First-principles data

| formula | system | method | remark | (+1/0) charge transition level above the VBM of 4H-SiC [eV] |
|---|---|---|---|---|
| Si occupying one C site near the interface between (11-20)-oriented 4H-SiC and its SiO2 overlayer | interface 2, 2.0 Å deep in SiC (4H polytype), site with Si coordination number 4 | TASK | one site in one model; a metastable level in HSE06; the same calculation in HSE06 missed its lab check | 0.11 |
| an O vacancy near the interface of Al2O3 on 4H-SiC(0001) | 4.3 Å into the amorphous Al2O3 from interface 2, the C face, (000-1), of 4H-SiC against Al2O3, at a site bonded to 3 Al | HISS | one site in one model; a metastable level in HSE06; the same calculation in HSE06 missed its lab check | 1.89 |